{"compound": "shorted SrNbO3(001)/KNbO3(001)/SrNbO3(001) MFM stack (tetragonal P4mm ferroelectric, SrO electrode termination)", "system": "17 cation planes thick, ending in NbO2, cubic perovskite SrNbO3 strained to fit the film, abrupt single-domain model, at the interface that the polarization points away from", "method": "r²SCAN+rVV10", "remark": "not checked against measurements", "areal density of contacts from the film's Nb to the electrode's Sr [per nm²]": 25.4, "shortest length of contacts from the film's Nb to the electrode's Sr [Å]": 3.45, "mean length of contacts from the film's Nb to the electrode's Sr [Å]": 3.45, "areal density of contacts from the film's K to the electrode's Sr [per nm²]": 6.3, "shortest length of contacts from the film's K to the electrode's Sr [Å]": 4.06, "mean length of contacts from the film's K to the electrode's Sr [Å]": 4.06}